Q: What does SCAN give for VO2 [I41/amd] (remark: doubtful: it includes the strain energy of another functional's geometry)?
A: The energy of formation is -2.6 eV/atom.
Measurements on VO2 (α) find a formation enthalpy of -713.7 kJ/mol (298 K).

Q: What does WC give for GaTaO₄ (gallium tantalate) [P3₁21] (remark: doubtful: it includes the strain energy of another functional's geometry)?
A: The energy of formation is -2.3 eV/atom.

Q: What does PBEsol give for Hf₂As₂S [P3̄m1]?
A: The energy of formation is -0.8 eV/atom.

Q: What does r²SCAN give for ZrGe2SiO8 [Immm]?
A: The energy of formation is -2.4 eV/atom.

Q: What does vdW-DF2 give for YOI [P4/nmm]?
A: The energy of formation is -3.1 eV/atom.

Q: What does PBE give for Fe₂Ni₃ [I4/mmm]?
A: The energy of formation is -0.1 eV/atom.

Q: What does MACE-MPA-0+D3(BJ) (machine-learned potential) give for 4H-silicon carbide?
A: The energy of formation is -0.3 eV/atom.
As measured, it has a formation enthalpy of -66.6 kJ/mol (4H).

Q: What does LDA give for Mg₃Y₂In₃ [P6̄m2] (remark: doubtful: it includes the strain energy of another functional's geometry)?
A: The energy of formation is -0.1 eV/atom.

Task: estimate the revPBE+D3 result for Al₅P₄Sb [I4̄].
Answer: energy of formation -0.5 eV/atom

Q: What does PBE give for PbGeCl₄ [R3̄m]?
A: The energy of formation is -0.9 eV/atom.

Q: What does PBE give for OsRu3Sb8 [C2/m] (remark: doubtful: it includes the strain energy of another functional's geometry)?
A: The energy of formation is -0.2 eV/atom.

Q: What does r²SCAN+D3(BJ) give for LiSbS2 [I41/amd] (remark: doubtful: it includes the strain energy of another functional's geometry)?
A: The energy of formation is -0.8 eV/atom.